First-principles data

crystal & space group & system & method & enthalpy per atom referenced to the WC-type polymorph [meV atom⁻¹] \\
\hline
WN & P63/mmc & at 8 GPa & SevenNet-0 (machine-learned potential) & -57.09 \\